Simulation summary

## N2 adsorbed on Ru(0001)
rev-vdW-DF2 results
shortest bond from adsorbate N to surface Ru: 1.98 Å
N-N bond length within the adsorbate: 1.12 Å